Computed values

HSE12 run on PbHf3O8 [Immm], ε_biax = -3% in the (001) plane finished: calculated band gap = 4.02 eV
HSE06+D3(BJ) run on PtSnTiS6 [P3m1], in the HfSnPtS6 lattice finished: calculated band gap = 0.89 eV